## YLaSiSe (R3m), at the lattice parameters of LaYGeSe
PBEsol results
remark: doubtful
phonon contribution to the basal-plane electrical resistivity at room temperature: 46.24 μΩ·cm
c-axis electron-phonon resistivity at room temperature: 68.20 μΩ·cm
electron-phonon coupling strength λ: 0.159
electron mean free path at room temperature: 10.70 nm